Computed values

Compound  Space group  System  Method  Remark  Result
Ti2SnO6  P-31m  -  MS1  -  hole effective mass m_h* harmonically averaged over directions 1.394 mₑ
FeSi2  P4/mmm  -  r²SCAN  -  average DOS within approximately ±0.2 eV of the Fermi level 0.386 states/eV per atom; average Fermi velocity 2.547 10⁵ m/s
GeGaSbSe  P3m1  -  SevenNet-l3i5+D3(BJ) (machine-learned potential)  -  bulk modulus B 26 GPa
AuPtBa2  #38  at p = 1.5 GPa  PBEsol  -  average DOS within approximately ±0.2 eV of the Fermi level 0.545 states/eV per atom; average Fermi velocity 5.234 10⁵ m/s
TaHfSi2  #123  -  SCAN  -  average DOS within approximately ±0.2 eV of the Fermi level 0.567 states/eV per atom; average Fermi velocity 5.792 10⁵ m/s
ordered Mg0.2Cd0.8O  #87  -  PBEsol  without LO-TO splitting  highest optical phonon frequency at Γ 421 cm-1
Ga2AuCu3Ca4  #8  under biaxial strain of +2% in the (001) plane  BEEF-vdW  -  V/N 23.0 Å³ per atom
Pt2Mo  #139  -  TPSS  -  average DOS within approximately ±0.2 eV of the Fermi level 0.764 states/eV per atom; average Fermi velocity 2.221 10⁵ m/s
SrLa2AlC  P4/mmm  -  MACE-MPA-0 (machine-learned potential)  without LO-TO splitting  highest optical phonon frequency at Γ 284 cm-1
Ba3S2Te  P-3m1  -  PBEsol+D3(BJ)  -  hole effective mass m_h* harmonically averaged over directions 0.517 mₑ; Hill shear modulus 24.66 GPa; polycrystalline Young's modulus (Hill) 62.46 GPa; elastic constant C11 75.49 GPa; elastic constant C12 23.78 GPa
NiGe  P4/nmm  -  r²SCAN  without LO-TO splitting  highest optical phonon frequency at Γ 287 cm-1
Mg3ZnO4  Pmm2  at 12 GPa  PBEsol  -  wavenumber of the lowest-lying optical phonon at the Brillouin zone centre (negative if imaginary) 69.24 cm-1; mean phonon thermal conductivity κ_ph at a temperature of 300 K 37.38 W m-1 K-1; mean κ_lat of the monoisotopic crystal at T = 300 K 39.17 W m-1 K-1
MgSiPAs  I212121  -  PET-OMAD-S (machine-learned potential)  -  Hill shear modulus 25.97 GPa; polycrystalline Young's modulus (Hill) 68.87 GPa; isotropic Poisson ratio (VRH) 0.326; polycrystalline longitudinal elastic wave velocity v_l 5.799 km s⁻¹; transverse elastic wave velocity in the polycrystal 2.946 km s⁻¹; θ_D from elastic constants 351.0 K
ordered In0.2Ga0.8P0.4As0.6  #160  at p = 3 GPa  GFN1-xTB (tight binding)  -  V/N 22.6 Å³ per atom
Th3S3H3IBr2  Cm  -  SevenNet-0+D3(BJ) (machine-learned potential)  doubtful: it relaxed to a cell whose proportions differ from the given one's by over 8%; without LO-TO splitting  highest optical phonon frequency at Γ 1182 cm-1
MgBa2S3  #71  -  PBEsol  -  bulk modulus B 49 GPa
CdZn3Se2Te2  R3m  -  Stillinger-Weber (force field)  -  Hill shear modulus 28.16 GPa; polycrystalline Young's modulus (Hill) 73.91 GPa; elastic constant C11 106.5 GPa; elastic constant C12 49.00 GPa; elastic constant C13 42.81 GPa; elastic constant C33 108.8 GPa
ordered Ba2CdSb1.5P0.5  #8  -  r²SCAN  -  average of the 4 shortest interatomic distances from the Cd site 2.872 Å
CuPd4La  #65  -  HSE06  -  V/N 17.9 Å³ per atom
half-Heusler TiPdSn  F-43m  -  r²SCAN  -  lattice constant a 6.176 Å; calculated density 7.697 g/cm3; average distance from each atom to its closest neighbor 2.674 Å
InB3Sb4  #8  -  LDA  -  calculated energy band gap 0.00 eV
Ga4TeS3H4  #1  -  rVV10  -  bulk modulus B 17 GPa
SnLa2BaO6  #146  [0001] axis strained uniaxially by -3%  PBEsol  -  static ε_r 18.6
SrCaZrPbO6  R3  -  r²SCAN  -  calculated minimum direct band gap 3.064 eV